Calculated properties

When a freestanding 0.61-nm-thick (112̄0)-oriented thin film of Cu₂Al₃ (space group P3̄m1, trigonal) (3 atomic layers thick, [0001] transport at 300 K, states projected onto atom-centered spheres) is calculated with r2SCAN, the share of the ballistic conductance (layer 1 from the top, Al/Cu) is 34.6 % and the share of the ballistic conductance (layer 2 from the top, Al/Cu) is 30.7 %.
When the (N(O)–V(Al)) defect complex in rhombohedral LaAlO₃ (space group R3̄c, rhombohedral) (charge +2, C1 symmetry, local vibrational mode: the 2nd highest of 3 found about its light atoms, an asymmetric O-N-O stretch) is calculated with r2SCAN (remark: its lab check passed, but had no case like this), the isotope shift of the harmonic wavenumber (¹⁵N in place of ¹⁴N at the defect's N) is -24.9 cm-1 and the isotope shift of the harmonic wavenumber (¹⁸O in place of ¹⁶O at an O 1.27 Å from the defect's N) is -19.8 cm-1.
We ran optB86b-vdW on r2SCAN geometries on the Be(Nb) defect in NbSi₂ (space group P6₂22, hexagonal) (remark: not checked against measurements) and found that its solution energy (against bulk Be and bulk Nb) is 3.63 eV.
We ran harmonic transition-state theory on r2SCAN+rVV10//rev-vdW-DF2 on the reaction O3* → O2* + O* on Ru(10-15) precovered with 8.9 O per nm² (1.35 nm² cell) (remark: the same calculation in rev-vdW-DF2 missed its lab check on clean surfaces' barriers; the layer rearranges into a higher form than its reference, and a lower one may exist; the search may have missed a lower arrangement of the layer; the barrier may be far too high, as the top wasn't joined to the reactant; no saddle, as the path falls straight to the products) and found that its log10 of the backward rate constant in s⁻¹ (300 °C, per site at unit coverages) is -13.8.
When vanadium on the Ga site in β-Ga₂O₃ (Ga site with O coordination number 6 and average bond distance 2.00 Å, supercell moment 1 μB for charge +1, 2 μB for charge 0) is calculated with DD-r2SCAN (remark: such barriers missed their lab check, and real ones can be far lower), the classical capture barrier from the configuration-coordinate curves (electron capture at charge +1) is 0.70 eV and the Marcus capture barrier (electron capture at charge +1) is 0.73 eV.
When the etch step NF3(g) → 2 F (each on 2 Ni) + NF (on 4 Ni) (NF3 breaking its N-F bond) on pristine Ni(100) surface (simulation cell with a 0.96 nm² cross-section parallel to the surface) is calculated with rev-vdW-DF2//r2SCAN+rVV10 (remark: not checked against measurements), the adsorption energy before reaction (negative if bound) is -0.47 eV and the reaction energy (from the separated reactants to the product) is -6.13 eV.
We ran r2SCAN on an O atom (bonded to 1 In and 2 Ga at 1.86 to 2.10 Å) in amorphous indium gallium oxide with an atomic In:Ga ratio of 1:5 (no defects, quench #7) (remark: such values missed their lab check; a learned potential made the glass) and found that its quadrupole coupling C_Q of ¹⁷O is 4.58 MHz and its field-gradient asymmetry η is 0.76.
When the band of the Hf-O stretch of O bonded to C and Hf (mixed with the O-C stretch of CH3 bonded to O; 2 modes per cell) at the reacting site before the step O-Hf(OMe)3* → O-HfH(OMe)2* + H2C=O (earlier: Hf(OMe)4 monomer binds at O-H and loses OMe as MeOH) on α-cristobalite SiO2(101) with 4.9 single silanols per nm² (1.6 nm² cell) is calculated with r2SCAN+rVV10 (remark: such values missed their lab check in r2SCAN+rVV10; less sure, as it couples to atoms that were held), the harmonic wavenumber (intensity-weighted mean) is 489 cm-1 and the harmonic wavenumber with D in place of H is 467 cm-1.
We ran DD-PBE0 on HSE06 geometries on the (Ti(Zr)–Y(Zr)) defect complex in monoclinic ZrO₂ (charge 0, spin 1/2, about C1 symmetry, nucleus: Y with 7 O at 2.16 to 2.47 Å, part of the defect, 4.61 Å from the atom with the most spin) (remark: a lower, rearranged state exists) and found that its net spin on the atom (in its Voronoi cell) is 0.004 electrons.
When a Ga atom (bonded to 4 O; to 5 O without the defect; 3.45 Å from the defect) at an O vacancy (charge +2; the missing O was bonded to 1 In, 1 Ga and 1 Zn; nearest metals Ga at 2.0 Å, Zn at 2.3 Å, In at 2.8 Å, Ga at 3.1 Å and Zn at 3.1 Å) in a-InGaZnO (In:Ga:Zn = 1:4:1) is calculated with r2SCAN (remark: not checked against measurements; a learned potential made the glass; includes a lasting rearrangement of the glass; without the cell's charged background, about 0.2 eV higher per unit of positive charge; with the core hole its sign may differ), the initial-state Ga 1s binding-energy shift (relative to its element's mean in the defect-free film) is 0.14 eV and the initial-state Ga 1s binding-energy shift (relative to the same atom without the defect) is 0.22 eV.
When the recoil ejection of HfF from the surface of reconstructed F-terminated amorphous HfO₂ (HfF with its bridging ligands kicked collectively along the outward normal, 4 Hf–O + 2 Hf–F + 1 F–Hf bonds to the surface, Hf depth 3.49 Å below the top atom, cell area 1.19 nm², 0 K) is calculated with r2SCAN (remark: a learned potential made the glass), the mean length of its Hf-O bonds to the surface (before the kick) is 2.10 Å, the mean length of its Hf-F bonds to the surface (before the kick) is 2.25 Å, the length of its F-Hf bond to the surface (before the kick) is 2.11 Å, the Hf-F bond length within the group (before the kick) is 2.08 Å, the total Bader charge of the group (before the kick) is 1.96 e and the Bader charge of the kicked Hf (before the kick) is 2.69 e.
We ran HSEsol on the (Al(Si)–Hᵢ) defect complex in ZrSiO₄ (space group I4₁/amd, tetragonal) (most stable geometry for each charge state) (remark: not checked against measurements) and found that its relaxation volume (charge +1, Fermi level at the valence band top) is 5.7 Å³ and its relaxation volume (charge +1, Fermi level at the conduction band bottom) is 9.8 Å³.
We ran PBEsol on tetragonal P42/nmc Hf₀.₅Zr₀.₅O₂ with Al and V substituting 9.38% and 9.38% of the cations, respectively (fully relaxed, single Hf₁₃Zr₁₃Al₃V₃O₆₄ SQS) (remark: not checked against measurements; the tetragonal cell is distorted, and is tetragonal only on average) and found that its shortest edge of the pseudocubic cell is 5.012 Å, its middle edge of the pseudocubic cell is 5.030 Å and its longest edge of the pseudocubic cell is 5.242 Å.
We ran HSE06 on r2SCAN geometries on an O atom (bonded to 2 In and 2 Zn at 1.93 to 2.28 Å) in a-InGaZnO (In:Ga:Zn = 5:1:3) (no defects, quench #5) (remark: such values missed their lab check; a learned potential made the glass) and found that its quadrupole coupling C_Q of ¹⁷O is 4.34 MHz.
We ran binary-encounter-Bethe (BEB) theory on G0W0 levels//ωB97X-D3(BJ) on gaseous GeI2 (name: diiodogermylene) (remark: not checked against measurements) and found that its electron-impact ionization rate coefficient (Maxwellian electrons, kT = 2 eV) is 1e-15 m³/s, its electron-impact ionization rate coefficient (Maxwellian electrons, kT = 3 eV) is 6.9e-15 m³/s, its electron-impact ionization rate coefficient (Maxwellian electrons, kT = 5 eV) is 3.6e-14 m³/s and its electron-impact ionization rate coefficient (Maxwellian electrons, kT = 10 eV) is 1.5e-13 m³/s.
When InSb:C (F-43m, N_C = 9.0×10²⁰ cm⁻³, 6.25% of Sb sites) (without spin-orbit coupling, r2SCAN+rVV10 cell size and shape kept as before doping, periodically spaced neutral dopants) is calculated with r2SCAN (remark: the same calculation in HSE06 missed its lab check), the theoretical change in the band gap (undoped host with as many holes in jellium) is 0.008 eV, the rise of the absorption edge (undoped host with as many holes in jellium) is 0.621 eV, the optical effective mass (undoped host with as many holes in jellium) is 0.404 m_e and the unscreened plasma energy (undoped host with as many holes in jellium) is 1.75 eV.